* the gas-phase dissociative ionization e⁻ + AsF → As + F⁺ + 2 e⁻: ωB97M-V//ωB97X-D3(BJ) (remark: not checked against measurements) thermochemical threshold Eth(0 K) 21.66 eV
* the gas-phase ion-pair formation e⁻ + HfEt(NMe2)3 → HfEt(NMe2)2⁺ (rearranged) + NMe2⁻ + e⁻: PBE0-D3(BJ)//ωB97X-D3(BJ) (remark: not checked against measurements) thermochemical threshold Eth(0 K) 8.94 eV
* c-boron nitride, point defect Ge_B: hybrid DFT (HSE06) nearest-neighbour Ge–N distance, charge state +1 1.75 Å, off-centre displacement of the Ge atom at charge +1 0.00 Å
* NBN* on Rh(211): r2SCAN+rVV10//rev-vdW-DF2 (remark: the same calculation in rev-vdW-DF2 missed its lab check; the slab's lower magnetic state isn't used) formation energy relative to NH3(g), BH3(g) and H2(g) -1.18 eV
* Ti(NH)F2* → TiF2* + NH* on N/Ti-terminated TiN(100): rev-vdW-DF2 (remark: this method missed its lab check; the barrier may be too low, as DFT didn't follow the whole path) reaction barrier measured from the adsorbed reactant 2.48 eV
* amorphous indium gallium oxide with an atomic In:Ga ratio of 1:1, O atom (bonded to 2 In and 1 Ga; 1.60 Å from the defect) at interstitial H (charge +1; as a hydroxyl; nearest metals Ga at 2.5 Å, Ga at 2.7 Å, In at 2.7 Å, In at 2.7 Å and Ga at 2.8 Å): HSE06 on r2SCAN geometries (remark: such values missed their lab check; a learned potential made the glass) C_Q(¹⁷O) 3.14 MHz
* TiSi2 (space group Fddd), In migration by the interstitial mechanism, axes a < b < c: DFT (r2SCAN) magnetic moment of In at the transition state 0.0 μB, V_rel (saddle point) 31.8 Å³, d_min(In-Si) at the TS 2.48 Å, d_min(In-Ti) at the TS 2.56 Å
* gas-phase ion-pair formation e⁻ + ZrCpBr2 → ZrCpBr⁺ + Br⁻ + e⁻: ωB97M-V//ωB97X-D3(BJ) (remark: not checked against measurements) thermochemical threshold Eth(0 K) 7.43 eV
* reduced-density amorphous InGaZnO4 (ρ = 5.53 g cm⁻³), O atom (bonded to 1 In, 1 Ga and 1 Zn; 2.88 Å from the defect) at an O vacancy holding two H (charge +2; as one H on metal and a hydroxyl; the missing O was bonded to 1 In and 2 Ga; nearest metals Ga at 1.7 Å, In at 2.2 Å, Ga at 2.5 Å, Zn at 3.0 Å and Ga at 3.5 Å): DFT (r2SCAN) (remark: not checked against measurements; a learned potential made the glass; without the cell's charged background, about 0.2 eV higher per unit of positive charge; with the core hole its sign may differ) O 1s binding energy shift without final-state effects, relative to the O average in the defect-free film -0.25 eV, defect-induced initial-state shift in the O 1s binding energy of the same atom 0.05 eV
* layer of CH3 adsorbed on the molybdenum/silicon-terminated (110) face of tetragonal-phase MoSi2, simulation cell of 1.25 nm² in the surface plane: optB88-vdW//rev-vdW-DF2 (remark: not checked against measurements) ΔE_ads per adsorbate (mean, 0.8 nm^-2, negative = exothermic) -2.00 eV, ΔE_ads per adsorbate (mean, 5.6 nm^-2, negative = exothermic) -2.02 eV, ΔE_ads per adsorbate (mean, 7.2 nm^-2, negative = exothermic) -1.99 eV
* amorphous In-Ga-Zn oxide (In:Ga:Zn = 5:1:3), Ga atom (bonded to 5 O; 3.51 Å from the defect) at an O vacancy holding one H (charge -1; as H on metal; the missing O was bonded to 1 Ga and 2 Zn; nearest metals In at 1.6 Å, In at 1.8 Å, Zn at 1.9 Å, Zn at 3.5 Å and In at 3.6 Å): LAK on r2SCAN geometries (remark: such values missed their lab check; a learned potential made the glass; it may ionize in a larger cell; metals trap two of the electrons, and in HSE06 such forms are almost never as stable as charge +1) ⁷¹Ga quadrupolar coupling constant C_Q -24.6 MHz
* amorphous In-Ga-Zn oxide (In:Ga:Zn = 3:1:1), O atom (bonded to 2 In and 1 Zn; 3.30 Å from the defect) at an O vacancy (charge 0; the missing O was bonded to 3 In; nearest metals In at 1.7 Å, In at 2.0 Å, In at 2.6 Å, Zn at 3.3 Å and In at 3.6 Å): LAK on r2SCAN geometries (remark: such values missed their lab check; a learned potential made the glass) C_Q(¹⁷O) -4.61 MHz